DFT results

When ScHfP [P4/nmm] is calculated with DFT (r2SCAN), the elastic tensor component C33 is 237.1 GPa, the elastic tensor component C44 is 70.68 GPa, the isotropic Poisson ratio (VRH) is 0.270, the longitudinal sound velocity v_l (polycrystalline) is 5.195 km/s, the transverse elastic wave velocity in the polycrystal is 2.916 km/s and the Debye characteristic temperature from elastic data is 364.2 K.
When YScCTe [P6₃mc, no. 186] is calculated with DFT (r2SCAN), the elastic tensor component C33 is 193.4 GPa, the elastic tensor component C44 is 70.63 GPa, the isotropic Poisson ratio (VRH) is 0.245, the longitudinal sound velocity v_l (polycrystalline) is 5.638 km/s, the transverse elastic wave velocity in the polycrystal is 3.274 km/s and the Debye characteristic temperature from elastic data is 396.2 K.
We ran DFT (r2SCAN) on Cd3Mg3S2Te4 [P3m1] and found that its elastic tensor component C33 is 72.39 GPa, its elastic tensor component C44 is 12.31 GPa, its isotropic Poisson ratio (VRH) is 0.350, its longitudinal sound velocity v_l (polycrystalline) is 3.766 km/s, its transverse elastic wave velocity in the polycrystal is 1.808 km/s and its Debye characteristic temperature from elastic data is 193.2 K.
When Ti₂Co₃Zn [R-3m, no. 166] is calculated with BEEF-vdW, the elastic tensor component C33 is 291.0 GPa, the elastic tensor component C44 is 66.15 GPa, the isotropic Poisson ratio (VRH) is 0.301, the longitudinal sound velocity v_l (polycrystalline) is 6.210 km/s, the transverse elastic wave velocity in the polycrystal is 3.314 km/s and the Debye characteristic temperature from elastic data is 469.8 K.
When LiAcFeH₆ [P3m1, no. 156] is calculated with DFT (PBEsol), the elastic tensor component C33 is 109.6 GPa, the elastic tensor component C44 is 16.73 GPa, the isotropic Poisson ratio (VRH) is 0.323, the longitudinal sound velocity v_l (polycrystalline) is 4.229 km/s, the transverse elastic wave velocity in the polycrystal is 2.162 km/s and the Debye characteristic temperature from elastic data is 339.5 K.
We ran hybrid DFT (HSE06) on La₃Zn₄Si₂ [P-62m, no. 189] (on the lattice of Sc3Zn4Si2) and found that its elastic tensor component C33 is 295.2 GPa, its elastic tensor component C44 is 127.0 GPa, its isotropic Poisson ratio (VRH) is 0.329, its longitudinal sound velocity v_l (polycrystalline) is 5.775 km/s, its transverse elastic wave velocity in the polycrystal is 2.918 km/s and its Debye characteristic temperature from elastic data is 381.1 K.
We ran DFT (PBEsol) on ordered W₁.₅Mo₁.₅Ni [P4mm, no. 99] and found that its elastic tensor component C33 is 329.0 GPa, its elastic tensor component C44 is 154.7 GPa and its isotropic Poisson ratio (VRH) is 0.358.
We ran DFT (r2SCAN) on Cd3NbAu4 [P4/mmm] and found that its elastic tensor component C33 is 144.5 GPa, its elastic tensor component C44 is 44.80 GPa, its isotropic Poisson ratio (VRH) is 0.391, its longitudinal sound velocity v_l (polycrystalline) is 3.420 km/s, its transverse elastic wave velocity in the polycrystal is 1.450 km/s and its Debye characteristic temperature from elastic data is 184.9 K.
We ran hybrid DFT (HSE06) on Mg3BeN2O [P4/mmm] and found that its elastic tensor component C33 is 340.9 GPa, its elastic tensor component C44 is 45.33 GPa, its isotropic Poisson ratio (VRH) is 0.269, its longitudinal sound velocity v_l (polycrystalline) is 9.007 km/s, its transverse elastic wave velocity in the polycrystal is 5.066 km/s and its Debye characteristic temperature from elastic data is 774.1 K.
When Ni3CuAl2 [P3m1] is calculated with hybrid DFT (HSE06), the elastic tensor component C33 is 292.8 GPa, the elastic tensor component C44 is 57.67 GPa, the isotropic Poisson ratio (VRH) is 0.338, the longitudinal sound velocity v_l (polycrystalline) is 5.668 km/s, the transverse elastic wave velocity in the polycrystal is 2.807 km/s and the Debye characteristic temperature from elastic data is 409.8 K.
We ran DFT (PBEsol) on Ti₆RuRh [I4/mmm, no. 139] (on the lattice of Zr6RuRh) and found that its elastic tensor component C33 is 69.52 GPa, its elastic tensor component C44 is 27.44 GPa, its isotropic Poisson ratio (VRH) is 0.236, its longitudinal sound velocity v_l (polycrystalline) is 4.044 km/s, its transverse elastic wave velocity in the polycrystal is 2.377 km/s and its Debye characteristic temperature from elastic data is 291.7 K.
We ran DFT (r2SCAN) on Ta₃Cr₄ [I4/mmm, no. 139] and found that its elastic tensor component C33 is 395.5 GPa, its elastic tensor component C44 is 52.62 GPa, its isotropic Poisson ratio (VRH) is 0.361, its longitudinal sound velocity v_l (polycrystalline) is 5.141 km/s, its transverse elastic wave velocity in the polycrystal is 2.395 km/s and its Debye characteristic temperature from elastic data is 331.7 K.
We ran DFT (PBEsol) on Nb4C3P [R-3m] and found that its elastic tensor component C33 is 416.4 GPa, its elastic tensor component C44 is 128.0 GPa, its isotropic Poisson ratio (VRH) is 0.279, its longitudinal sound velocity v_l (polycrystalline) is 7.785 km/s, its transverse elastic wave velocity in the polycrystal is 4.307 km/s and its Debye characteristic temperature from elastic data is 620.3 K.
We ran rVV10 on TaW₃Se₅Te₃ [P3m1, no. 156] and found that its elastic tensor component C33 is 46.94 GPa, its elastic tensor component C44 is 8.14 GPa and its isotropic Poisson ratio (VRH) is 0.284.
We ran hybrid DFT (HSE06) on SrCu₂SnSb₂ [P-3m1, no. 164] and found that its elastic tensor component C33 is 55.86 GPa, its elastic tensor component C44 is 28.67 GPa, its isotropic Poisson ratio (VRH) is 0.283, its longitudinal sound velocity v_l (polycrystalline) is 3.702 km/s, its transverse elastic wave velocity in the polycrystal is 2.036 km/s and its Debye characteristic temperature from elastic data is 231.2 K.
We ran DFT (r2SCAN) on Ra₂Sr₂SiGe [P-4m2, no. 115] and found that its elastic tensor component C33 is 53.50 GPa, its elastic tensor component C44 is 6.79 GPa, its isotropic Poisson ratio (VRH) is 0.297, its longitudinal sound velocity v_l (polycrystalline) is 2.869 km/s, its transverse elastic wave velocity in the polycrystal is 1.541 km/s and its Debye characteristic temperature from elastic data is 146.8 K.
When Ti₂NbAl₅ [I4/mmm, no. 139] is calculated with DFT (r2SCAN), the elastic tensor component C33 is 215.0 GPa, the elastic tensor component C44 is 115.3 GPa, the isotropic Poisson ratio (VRH) is 0.228, the longitudinal sound velocity v_l (polycrystalline) is 7.544 km/s, the transverse elastic wave velocity in the polycrystal is 4.478 km/s and the Debye characteristic temperature from elastic data is 587.9 K.
When PdTeSe [P-3m1] is calculated with rVV10, the elastic tensor component C33 is 67.53 GPa, the elastic tensor component C44 is 13.04 GPa and the isotropic Poisson ratio (VRH) is 0.354.
We ran DFT (r2SCAN) on YRu₂NiGa₄ [R-3m, no. 166] and found that its elastic tensor component C33 is 157.9 GPa, its elastic tensor component C44 is 61.25 GPa, its isotropic Poisson ratio (VRH) is 0.309, its longitudinal sound velocity v_l (polycrystalline) is 4.996 km/s, its transverse elastic wave velocity in the polycrystal is 2.626 km/s and its Debye characteristic temperature from elastic data is 348.1 K.
We ran vdW-DF3-opt1 on COTe [R3m, no. 160] and found that its elastic tensor component C33 is 38.84 GPa, its elastic tensor component C44 is 3.65 GPa and its isotropic Poisson ratio (VRH) is 0.242.
We ran DFT (PBEsol) on Ti₂MnRh₂AuGa₂ [P-4m2, no. 115] (on the lattice of Ti2MnRh2CuGa2) and found that its elastic tensor component C33 is 316.4 GPa, its elastic tensor component C44 is 122.8 GPa, its isotropic Poisson ratio (VRH) is 0.355, its longitudinal sound velocity v_l (polycrystalline) is 5.789 km/s, its transverse elastic wave velocity in the polycrystal is 2.743 km/s and its Debye characteristic temperature from elastic data is 388.3 K.
We ran DFT (r2SCAN) on Ca₃Cu₂Cd₂P₄ [P-3m1, no. 164] and found that its elastic tensor component C33 is 101.8 GPa, its elastic tensor component C44 is 40.98 GPa, its isotropic Poisson ratio (VRH) is 0.228, its longitudinal sound velocity v_l (polycrystalline) is 5.438 km/s, its transverse elastic wave velocity in the polycrystal is 3.227 km/s and its Debye characteristic temperature from elastic data is 391.0 K.
We ran hybrid DFT (HSE06) on Sc₃HfCd₄ [P4/mmm, no. 123] and found that its elastic tensor component C33 is 99.49 GPa, its elastic tensor component C44 is 70.70 GPa and its isotropic Poisson ratio (VRH) is 0.293.
When Y₂Pt₃PdSn₂ [P3m1, no. 156] is calculated with hybrid DFT (HSE06), the elastic tensor component C33 is 184.7 GPa, the elastic tensor component C44 is 52.91 GPa, the isotropic Poisson ratio (VRH) is 0.313, the longitudinal sound velocity v_l (polycrystalline) is 4.256 km/s, the transverse elastic wave velocity in the polycrystal is 2.222 km/s and the Debye characteristic temperature from elastic data is 272.1 K.